Computed values

We ran r²SCAN, of the electrons alone, at long wavelengths on Bi2GeTeO8 (P-1) and found that its refractive index is 2.279 and its birefringence is 0.102. When PbBi6O4(PO4)4 (P-1) is calculated with HSE06, of the electrons alone, at long wavelengths, the refractive index is 2.017 and the birefringence is 0.057. When La17GdO24Cl6 (P2/m) is calculated with HSE06, on the structure from r²SCAN, of the electrons alone, at long wavelengths, the refractive index is 1.932 and the birefringence is 0.154. We ran HSE06, on the structure from r²SCAN+rVV10, of the electrons alone, at long wavelengths on Mg12Zn3TcTe16 (I-43m) and found that its refractive index is 2.358 and its birefringence is 0.000. We ran r²SCAN+U, of the electrons alone, at long wavelengths on Tl2WO4 (P-1) and found that its refractive index is 2.248 and its birefringence is 0.138. Experiment gives Tl2WO4 (phase not stated) a refractive index of 2.08 (at 589 nm). We ran PBE0, of the electrons alone, at long wavelengths on ScGa3O6 (Pna2_1) and found that its refractive index is 1.922 and its birefringence is 0.033. We ran HSE06, of the electrons alone, at long wavelengths on PbPr6O4(PO4)4 (P-1) and found that its refractive index is 1.840 and its birefringence is 0.032. When PbLa6O4(PO4)4 (P-1) is calculated with HSE06, of the electrons alone, at long wavelengths, the refractive index is 1.849 and the birefringence is 0.031. When MnHfO3 (R3c) is calculated with HSE06, on the structure from r²SCAN+U, of the electrons alone, at long wavelengths, the refractive index is 2.040 and the birefringence is 0.036. We ran HSE06, of the electrons alone, at long wavelengths on HfTi2O6 (Pnma) and found that its refractive index is 2.308 and its birefringence is 0.041. We ran r²SCAN, of the electrons alone, at long wavelengths on Ba3Sc2Te2O12 (Pn-3m) and found that its refractive index is 2.011 and its birefringence is 0.000.